Simulation summary

PBEsol on r2SCAN+rVV10 geometries predicts that an isolated slab with 6 metal-atom layers built from bulk ferroelectric Pca21 Hf$_{0.5}$Zr$_{0.5}$O$_{2}$ in the (010) orientation (clean 1×2 slab, polar axis along c, alternating Hf/Zr layers) (remark: not checked against measurements; it may have no barrier to the lower form; only metastable) has a vacuum-level difference ΔE$_{vac}$ between the two sides (absolute value) of 0.75 eV.